Simulation summary

compound  space group  method  density of states within about 0.2 eV of the Fermi energy [states/eV per atom]
tetragonal ordered NiSi0.5Ge0.5  P4/mmm  GGA-PBE  0.478
Co4HfZrSi4  C2/m  LDA  0.529